1. aminated monoclinic HfO₂(001) (bridging NH₂: 3.8 nm⁻², bridging OH: 3.8 nm⁻²), surface N atom (bonded to 2 H, and to C of the adsorbate; donating an H bond to O; 1.7 Å above the adsorbate-free surface's top heavy atom) beside reacted CoCp(CO)2 (turned into C7H7CoNO2 (with NH2 from the slab, on Hf)), surface coverage 0.95 nm⁻²: r²SCAN ΔSCF on r²SCAN+rVV10 geometries (remark: its lab check passed, but had no case like this; the surface is metastable, as it has a lower form; other products may be lower; less sure, as electrons probably drifted into a level that the hole pulls down) N 1s binding energy (referenced to the vacuum level of the adsorbate-free surface, calibrated to one measured line) 404.38 eV
2. bare GaN(10-10), surface N atom (bonded to 3 Ga, and to Ti of the adsorbate; 0.1 Å below the adsorbate-free surface's top heavy atom; one of 2 alike) beside intact adsorbed TiCl4, coverage 1.01 per nm²: HSE06 ΔSCF on r²SCAN+rVV10 geometries (remark: its lab check passed, but had no case like this; partly dissociated, with a bond stretched by over 18%) N 1s binding energy (referenced to the vacuum level of the adsorbate-free surface, calibrated to one measured line) 401.94 eV, N 1s binding energy shift relative to the substrate peak 0.15 eV
3. bare Cu(111), N atom (bonded to 2 C and Sn; one of 2 alike) of intact adsorbed Sn(NMe2)4, coverage 0.67 per nm²: RPBE ΔSCF on r²SCAN+rVV10 geometries (remark: its lab check passed, but had no case like this; partly dissociated, with a bond stretched by over 18%; at best metastable, as a reacted form is lower) binding energy of the N 1s photoemission line (zero at the Fermi level, calibrated using one measured line) 397.25 eV
4. a-Si₂N₂O with 1.7 NH₂/nm², 3.4 OH/nm² and 3.4 NH/nm², surface N atom (bonded to 2 H and 2 Si; donating an H bond to Br, donating an H bond to N; 2.1 Å below the adsorbate-free surface's top heavy atom) beside reacted HBr (split into Br (with no bond to the surface) and H (on N)), surface coverage 0.85 nm⁻²: r²SCAN ΔSCF on r²SCAN+rVV10 geometries (remark: its lab check passed, but had no case like this; one small patch, and a learned potential made the glass; the surface is metastable, as it has a lower form; other products may be lower) N 1s binding energy (referenced to the vacuum level of the adsorbate-free surface, calibrated to one measured line) 404.19 eV, N 1s binding energy shift relative to the substrate peak 1.99 eV, initial-state N 1s chemical shift referenced to the substrate signal 1.63 eV, final-state contribution to the N 1s core-level shift relative to the substrate peak 0.36 eV
5. NH₂/NH-terminated β-Si₃N₄(101̄0) with 4.5 NH₂ nm⁻² and 4.5 NH nm⁻², surface N atom (bonded to 3 H and Si; donating an H bond to F, donating an H bond to N; level with the adsorbate-free surface's top heavy atom) beside intact adsorbed WF6, surface coverage 0.76 nm⁻²: r²SCAN ΔSCF on r²SCAN+rVV10 geometries (remark: its lab check passed, but had no case like this; a bond of the surface opens) N 1s binding energy (referenced to the vacuum level of the adsorbate-free surface, calibrated to one measured line) 404.66 eV, N 1s binding energy shift relative to the substrate peak 3.31 eV, initial-state N 1s chemical shift referenced to the substrate signal 2.23 eV, final-state contribution to the N 1s core-level shift relative to the substrate peak 1.08 eV
6. bare (0001)-oriented slab of hexagonal La₂O₃, N atom (bonded to 2 C and Si, and to La of the surface) of intact adsorbed SiMe3(NMe2), surface coverage 0.83 nm⁻²: PBEsol ΔSCF on r²SCAN+rVV10 geometries (remark: its lab check passed, but had no case like this; a little less sure, as it converged slowly) N 1s binding energy (referenced to the vacuum level of the adsorbate-free surface, calibrated to one measured line) 403.64 eV
7. clean Cu₂O(111) slab, N atom (bonded to 2 C and Si, and to Cu of the surface) of intact adsorbed SiMe3(NMe2), surface coverage 0.81 nm⁻²: r²SCAN ΔSCF on r²SCAN+rVV10 geometries (remark: its lab check passed, but had no case like this; another termination may be more stable; the surface is metastable, as it has a lower form) N 1s binding energy (referenced to the vacuum level of the adsorbate-free surface, calibrated to one measured line) 404.88 eV
8. amorphous Al2O3 between TiN(001) electrodes with 5.2 more O per nm², N atom (bonded to 5 Ti at 2.07 to 2.20 Å; 3.1 Å from the defect's centre; in the electrode's outer plane) at N on O's site (1.9 Å into the amorphous Al2O3 from the electrode's outer plane) in a stack: LAK ΔSCF on r²SCAN geometries (remark: atoms' shifts narrowly missed their lab check; one small model of the interface; the stack has a lower, rebuilt form) N 1s CEBE (zero at EF, scale calibrated to one measured line) 396.33 eV, N 1s CLS vs. the average BE in the defect-free electrode interior -0.91 eV
9. α-cristobalite SiO2(101) with 4.9 single silanols per nm², N atom (in C8H23N4Ta; bonded to 2 C and Ta) of the adsorbed product of the step O-Ta(NMe2)4* + H → O-Ta(NMe2)3(NMeCH2)* + H2 (earlier: Ta(NMe2)5 binds at O-H and loses NMe2 as HNMe2), coverage 0.61 per nm²: r²SCAN ΔSCF on r²SCAN+rVV10 geometries (remark: its lab check passed, but had no case like this; the product may have lower forms) N 1s binding energy (referenced to the vacuum level of the adsorbate-free surface, calibrated to one measured line) 403.83 eV
10. bare (111)-oriented platinum surface, N atom (in C6H14NSi; bonded to 2 C and Si) of reacted SiH3(NiPr2) (split into C6H14NSi (on Pt) and 3 × H (on Pt)), surface coverage 0.94 nm⁻²: r²SCAN ΔSCF on r²SCAN+rVV10 geometries (remark: its lab check passed, but had no case like this; other products may be lower) binding energy of the N 1s photoemission line (zero at the Fermi level, calibrated using one measured line) 397.78 eV
11. monoclinic ZrO₂(1̄11) hydroxylated to 4.5 bridged OH groups/nm², N atom (bonded to 2 N, and to Zr of the surface) of intact adsorbed benzotriazole, surface coverage 0.75 nm⁻²: r²SCAN ΔSCF on r²SCAN+rVV10 geometries (remark: its lab check passed, but had no case like this; at best metastable, as a reacted form is lower; a bond of the surface opens) N 1s binding energy (referenced to the vacuum level of the adsorbate-free surface, calibrated to one measured line) 405.59 eV
12. amorphous Ta₂O₅ with 4.7 OH groups/nm², N atom (in C6H17HfN2O; bonded to 2 C and Hf; one of 2 alike) of the adsorbed product of the step O-Hf(NEtMe)3* + H2O → O-Hf(NEtMe)2(OH)* + HNEtMe (earlier: Hf(NEtMe)4 binds at O-H and loses NEtMe as HNEtMe), surface coverage 0.79 nm⁻²: r²SCAN ΔSCF on r²SCAN+rVV10 geometries (remark: its lab check passed, but had no case like this; one small patch, and a learned potential made the glass; the surface is metastable, as it has a lower form; the product may have lower forms) N 1s binding energy (referenced to the vacuum level of the adsorbate-free surface, calibrated to one measured line) 402.07 eV